Crystal & Theory & Remark & Distance to the nearest Al atom (at the step's foot) [Å] & Magnitude of its Hirshfeld spin moment (at the step's foot) [μB] \\
\hline
Ti/Al(111) (single adatom, B step, triangular microfacet) & r2SCAN+rVV10 & the adatom is metastable, as it's lower once it enters or rearranges the surface; functionals disagree on its spin & 2.61 & 1.34 \\